a-InGaZnO4 (low density, 5.53 g/cc), In atom (bonded to 6 O; 3.90 Å from the defect) at an O vacancy (charge +2; the missing O was bonded to 2 Ga and 3 Zn; nearest metals Zn at 2.1 Å, Ga at 2.2 Å, Zn at 2.4 Å, Zn at 2.4 Å and Ga at 2.8 Å) / r2SCAN (remark: not checked against measurements; a learned potential made the glass; includes a lasting rearrangement of the glass; without the cell's charged background, about 0.2 eV higher per unit of positive charge; with the core hole its sign may differ) / In 1s XPS binding energy shift (initial-state approximation) referenced to the mean of all In sites in the defect-free film 0.20 eV / defect-induced initial-state shift in the In 1s binding energy of the same atom 0.01 eV